Computed values

Crystal & Symmetry & Case & Theory & Remark & Ionization potential (IP) [eV] \\
\hline
SnCa$_2$Te$_3$(100) slab & Immm & 8.9 Å film & HISS & - & 4.20 \\
Pb$_6$STe$_5$(10-10) slab & P-3m1 & 11.7 Å film & optPBE-vdW & - & 4.79 \\
SnCd$_2$SiAs$_4$(100) slab & I-4 & 6.0 Å film & DFT (PBEsol) & - & 4.71 \\
ScInS3 & Cmc21 & sheet, 2 layers & DFT-LDA & - & 6.60 \\
Mg$_8$SiSn$_3$ & - & thin film exposing the (111) face, about 12 Å thick & HISS+SOC & - & 3.47 \\
Zn$_2$Cd$_3$SeTe$_4$(010) slab & Imm2 & 8.8 Å film & HISS & - & 5.99 \\
Al$_3$InP$_3$As(010) slab & Cm & 4.0 Å film & r²SCAN+D3(BJ)-ATM & - & 6.04 \\
TaLiO$_2$(11-20) slab & P6$_3$/mmc & 4.3 Å film & TASK & - & 2.92 \\
Cd$_2$MgSe$_3$(10-10) slab & P-3m1 & 3.4 Å film & TASK & - & 5.39 \\
SnPb$_4$SSe$_4$(110) slab & C2/m & 8.1 Å film & r²SCAN+SOC & - & 4.84 \\
AuLiS$_2$(100) slab & C2/m & 13.4 Å film & SCAN & - & 6.22 \\
Cs$_2$PoAt$_6$(111) slab & Fm-3m & 20.7 Å film & HISS & - & 6.22 \\
SnSr$_2$O$_4$(110) slab & Cmce & 13.0 Å film & HSE06 hybrid DFT & - & 6.24 \\
HgMnRb$_2$Cl$_6$(11-20) slab & R-3 & 10.9 Å film & HSE06 hybrid DFT & not the ground state & 7.18 \\
Na2CN2 & C2/m & (100) surface, 9.5 Å film & sX-LDA & - & 4.79 \\
β2-ThNa$_2$F$_6$(10-10) slab & - & 15.6 Å film & r2SCAN meta-GGA & - & 8.29 \\
Cs2TeO2F4 & C2/m & (010) surface, 6.3 Å film & r²SCAN+D4 & - & 5.89 \\
Sn$_2$Si$_5$(100) slab & C2/m & 16.4 Å film, hydrogen-capped & HSE06 hybrid DFT & - & 4.71 \\
Zn$_4$CdS$_2$Te$_3$(11-20) slab & R3m & 4.2 Å film & r2SCAN meta-GGA & - & 5.88 \\
BiMgBaH(100) slab & P4/nmm & 4.7 Å film & r²SCAN+D3(BJ) & - & 3.18 \\
Bi$_2$CaO$_4$(010) slab & Fdd2 & 8.9 Å film & HSE06 hybrid DFT & - & 5.49 \\
PbCs$_2$F$_6$(11-20) slab & P-3m1 & 9.6 Å film & HSEsol & - & 9.54 \\
Rb2HOBr & P21/m & (010) surface, 6.6 Å film & DFT (PBEsol) & - & 4.36 \\
HfS$_2$ & R-3m & 2D sheet, 2 layers & rVV10 & - & 6.52 \\